Simulation summary

orthorhombic C5H3N3 (space group P2_12_12_1) | r²SCAN+rVV10 | electron band mass 5.60 m0
orthorhombic Cs3Cu2I5 (space group Pnma) | r²SCAN+rVV10 | closest Cu–Cu contact distance 2.45 Å | d_NN(Cu–I) 2.50 Å | d_NN(Cs–I) 3.70 Å
monoclinic Nb3SI7 (space group P2_1/c) | r²SCAN+rVV10 | electron occupation of the 4d subshell per niobium atom 4.1 | occupied Nb 4d band centre relative to the VBM -2.48 eV | electron occupation of the 3p subshell per sulfur atom 4.3 | occupied S 3p band centre relative to the VBM -3.60 eV | electron occupation of the 5p subshell per iodine atom 5.2 | occupied I 5p band centre relative to the VBM -2.77 eV
rhombohedral SrCa2WO6 (space group R3) | DFT-r2SCAN | atomic volume 14.2 Å3/atom